{"compound": "bare (010) surface of NiSi (space group Pnma, b < a and b < c)", "system": "N atom (bonded to 2 C and Sn, and to Ni of the surface; one of 2 alike) of intact adsorbed Sn(NMe2)4, coverage 0.44 per nm²", "method": "r2SCAN+rVV10", "remark": "the thin slab distorts; the surface is metastable, as it has a lower form; at best metastable, as a reacted form is lower", "minimum bond distance r_min(N–C) [angstrom]": 1.46, "longest N–C bond [angstrom]": 1.47, "N-Sn bond distance [angstrom]": 2.35, "distance from adsorbate N to the bonded surface Ni atom [angstrom]": 2.01, "vertical distance above the highest heavy atom of the adsorbate-free surface [angstrom]": 2.2}
{"compound": "TiSi2O6 glass", "system": "one CH4 molecule, at one cell's bottleneck, in a ring of 3 Ti, 4 Si and 7 O atoms, centred 2.17 Å from the nearest atom of the undisturbed glass, closest contact H to O 2.09 Å, at the transition state", "method": "r2SCAN+rVV10", "remark": "a learned potential made the glass", "13th highest harmonic frequency of the guest (host atoms fixed) [1/cm]": 330, "14th highest harmonic frequency of the guest (host atoms fixed) [1/cm]": 270}
{"compound": "CoCl2(10-14) with a single CoCl2 unit added", "system": "ligand transfer Cl* + Hacac → acac* + HCl, which hands acac to the added Co atom (originally bonded to 4 Cl), 1.49 nm² cell", "method": "r2SCAN+rVV10", "remark": "this method missed its lab check on barriers; a higher saddle may lie on the way", "energy barrier from the adsorbed state [eV]": 0.72, "E_TS − E_separated reactants [eV]": -0.83, "transition-state energy relative to the adsorbed products [eV]": 0.26, "overall barrier including desorption (largest rise from any state to a later one) [eV]": 0.77}
{"compound": "a-InGaZnO (In:Ga:Zn = 5:1:3)", "system": "In atom (bonded to 6 O; 3.00 Å from the defect) at an O vacancy holding one H (charge -1; as H on metal; the missing O was bonded to 1 In, 1 Ga and 1 Zn; nearest metals Zn at 1.5 Å, In at 2.1 Å, Ga at 2.5 Å, Zn at 3.3 Å and Zn at 3.4 Å)", "method": "LAK on r2SCAN geometries", "remark": "such values missed their lab check, which had only other elements; a learned potential made the glass; it may ionize in a larger cell; metals trap two of the electrons, and in HSE06 such forms are almost never as stable as charge +1; the sign means little, as η is near 1", "¹¹⁵In quadrupolar coupling constant C_Q [MHz]": 107}